First-principles data

Within LAK on r2SCAN geometries, an In atom (neighbours O at 2.04, 2.18, 2.18 and 2.22 Å; nearest metal Zn at 2.83 Å; 2.55 Å from the defect) at an O vacancy holding one H (charge 0; as H on metal; the missing O was bonded to 1 In and 3 Zn; nearest metals Zn at 1.7 Å, Zn at 1.9 Å, Zn at 2.6 Å, In at 2.7 Å and Ga at 3.2 Å) in amorphous InGaZnO4 (a-InGaZnO4) (remark: a learned potential made the glass; this form is never the stable one in HSE06) is found to have a spin-up minus spin-down s-electron count in the atomic PAW sphere of 0.043 electrons, a p spin population ρ_p inside the atom's PAW sphere of 0.054 electrons and a d spin density integrated over the atom's PAW sphere of 0.017 electrons.